DFT results

When the reaction O-H* + Ru(EtCp)2 → O-Ru(EtCp)* + EtCpH (Ru(EtCp)2 = bis(ethylcyclopentadienyl)ruthenium) on hydroxylated rutile-type SnO2(110) with 4.7 μ1-OH and 4.7 μ2-OH per nm² (lateral cell area: 1.29 nm²) is calculated with rev-vdW-DF2//r²SCAN+rVV10 (remark: r2SCAN+rVV10 missed its lab check on barriers; an electron probably moves on adsorption; sensitive to the slab's thickness), the reaction barrier from the adsorbed state is 2.09 eV.
When tricarbonyl(trimethylenemethane)ruthenium adsorbed on a full inhibitor layer of pivalic acid (bound by tBuCOOH + NH2* → C5H9O2* + NH3; 3.4 per nm²) on amorphous Si3N4, surface groups: 4.3 NH2/nm² + 4.3 NH/nm² (lateral cell area: 1.16 nm²) is calculated with optB88-vdW//r²SCAN+rVV10 (remark: not checked against measurements; one patch of a glass that a learned potential made; the slab has a lower form), the E_ads of the molecule (negative = bound) is -0.58 eV.
We ran rev-vdW-DF2//r²SCAN+rVV10 on the reaction C2H5S* → C2H4 + SH* at a full inhibitor layer of diethyl disulfide (bound by Et2S2 → 2 C2H5S*; 2.5 per nm²) on clean Ru(0001) surface (lateral cell area: 1.57 nm²) (remark: r2SCAN+rVV10 missed its lab check on layers' densities and losses; a higher saddle may lie on the way; the saddle may be that of another motion) and found that its activation energy Ea is 1.50 eV.
We ran RPBE//r²SCAN+rVV10 on the reaction Ru(EtCp)(NC4H4) → Ru(EtCp)* + NC4H4* (Ru(EtCp)(NC4H4) = (ethylcyclopentadienyl)(pyrrolyl)ruthenium) on bare TiN(100) (1.16 nm² cell) (remark: r2SCAN+rVV10 missed its lab check on barriers; a higher saddle may lie on the way; an approximate top, which may be no true saddle) and found that its transition-state energy referenced to the reactants at infinite separation is 1.54 eV.